non-crystalline InGaZnO4, O atom (bonded to 2 In and 1 Zn; 3.18 Å from the defect) at an O vacancy (charge 0; the missing O was bonded to 1 In, 1 Ga and 1 Zn; nearest metals In at 1.8 Å, Zn at 1.9 Å, Ga at 2.3 Å, In at 2.9 Å and In at 3.5 Å); r2SCAN meta-GGA (remark: such values missed their lab check; a learned potential made the glass); ¹⁷O quadrupolar coupling constant C_Q 4.68 MHz; EFG asymmetry parameter η 0.55